Simulation summary

1. Mg at the Σ9 (114)[1-10] symmetric tilt grain boundary in fcc Ir, substituting for Ir, 3.19 solute atoms per nm²: r2SCAN (remark: a lower structure may exist) shortest magnesium-magnesium distance 2.72 Å, nearest-neighbour Mg–Ir spacing (minimum) 2.77 Å, Bader charge on the magnesium solute 1.63 e, grain boundary expansion relative to the clean boundary, measured along the boundary normal -0.04 Å